DFT results

Al2TeSe, sheet | PBE (remark: doubtful) | ionization energy 5.2 eV
ZrSe2, sheet, keeping the PtSe2 lattice | PBEsol | ionization energy 5.4 eV
GeSe, sheet, -1% in-plane biaxial strain | PBE+D3 (remark: doubtful) | ionization energy 5.3 eV
BiSbTe3, sheet, -3% in-plane biaxial strain | PBEsol | ionization energy 4.8 eV
W2S3Se, sheet | r2SCAN+rVV10 | ionization energy 5.8 eV
GeSb2Te4, sheet | LDA | ionization energy 5.0 eV
BiCl3, sheet, in-plane uniaxial ε = +0.8%, ⊥ shortest lattice translation | LDA | ionization energy 7.8 eV
PbSnCl4, sheet | PBEsol | ionization energy 6.7 eV
SnGeBi4Te8, sheet | PBEsol | ionization energy 4.9 eV
GeBi2S2Te2, sheet, +0.8% uniaxial strain in its plane, at right angles to a shortest lattice vector | PBEsol (remark: doubtful) | ionization energy 5.6 eV
WSSe, sheet, +2% uniaxial strain along a shortest lattice vector | WC | ionization energy 5.4 eV
Zn2PBr, sheet | r²SCAN (remark: doubtful) | ionization energy 4.1 eV